1. Ru3IrO8 [Immm, no. 71]: DFT-r2SCAN hyperbolic bandwidth 0.00 eV, average interband contribution to Im(ε) in the 800–2500 nm range 23
2. La2Ir5Zn5 [Pmmm, no. 47]: DFT-r2SCAN hyperbolic bandwidth 0.00 eV, average interband contribution to Im(ε) in the 800–2500 nm range 38
3. Ag4ZnIn7 [P-3m1, no. 164]: DFT-r2SCAN hyperbolic bandwidth 0.00 eV, average interband contribution to Im(ε) in the 800–2500 nm range 56
4. Ta4BC2 [Cmcm, no. 63]: DFT-r2SCAN hyperbolic bandwidth 0.00 eV, average interband contribution to Im(ε) in the 800–2500 nm range 38